ωB97M-V with measured sublimation enthalpies run on reaction Rh(C2H4)2(acac)(g) + 43/2 O3(g) → Rh(s) + 7 CO2(g) + 2 CO(g) + 43/2 O2(g) + 15/2 H2O(g), acac: acetylacetonate (remark: this method missed its lab check) finished: enthalpy of reaction at 298 K = -86.94 eV
ωB97M-V with measured sublimation enthalpies and rev-vdW-DF2's formation energy of the solid run on reaction TaCp(CO)4(g) + Si2Cl6(g) + 11/2 H2(g) → TaSi2(s) + 5/2 C2H4(g) + 4 CO(g) + 6 HCl(g) (remark: this method missed its lab check) finished: enthalpy of reaction at 298 K = 4.94 eV